First-principles data

We ran r2SCAN+rVV10 on trigonal SnIn₂Se in P-3m1 and found that its volume per atom is 30 Å^3/atom.
We ran HSE on orthorhombic In₅As₃Se₃ in Pmm2 and found that its volume per atom is 30 Å^3/atom.